Computed values

Compound & Space group & System & Method & Result \\
\hline
TaSiC2 & P63mc & neutral Si-on-C antisite (next to 1 Si and 3 Ta), 32-atom cell & r²SCAN+rVV10 & density of states within about 0.4 eV of the Fermi level 0.280 states/eV per atom \\
Ca2CuO2Br2 & I4/mmm, #139 & 2D sheet, thickness 1 layer & r²SCAN+D3(BJ) & cleavage energy 0.3 J/m² \\